Simulation summary

According to DFT (r2SCAN), P substituting for Cu at the coincidence interface of Al-terminated θ-CuAl2(001) with TiN(001) (interfacial solute density of one atom per 0.72 nm², 1:4 surface cells in coincidence at 0°, TiN side strained by 0.3% and 0.3%) (remark: not checked against measurements; an idealized interface, with no sites tried inside the TiN) has a free-surface segregation energy from a substitutional site in bulk CuAl2 (negative if bound) (solute on the CuAl2 fracture surface) of -1.19 eV.
At the HSE06-D3(BJ)//r2SCAN+rVV10 level, the reaction [C5H13O2Si]* + Mo(PhEt)2 → [C5H13O2Si]Mo(PhEt)* + PhEt (Mo(PhEt)2 = bis(ethylbenzene)molybdenum) at a full inhibitor layer of trimethoxy(propyl)silane (bound by Si(nPr)(OMe)3 + H* → SiC5H13O2* + CH4O; 2.8 per nm²), less one molecule per cell, on amorphous SiO2 with 4.1 OH/nm² (1.45 nm² supercell) (remark: not checked against measurements; one patch of a glass that a learned potential made; the slab has a lower form) shows a reaction energy (from the separated reactants to the separated products) of 2.03 eV.